Calculated properties

r²SCAN run on Rb4IrO4 (I4/m), (100) slab, 8.2 Å film (remark: not the ground state) finished: E_vac − E_VBM = 1.50 eV